First-principles data

ordered Ti1.5Zr0.5BiP (P-6m2), P3m1 order with 23% unlike pairs
functional: HSE06
remark: doubtful: it includes the strain energy of another functional's geometry
configurational energy relative to the ordered P3m1 structure containing 27% unlike pairs: 2.242 meV atom⁻¹